First-principles data

Task: estimate the PBE result for Rb5Sr2As3 (I4/mmm).
Answer: calculated band gap 0.00 eV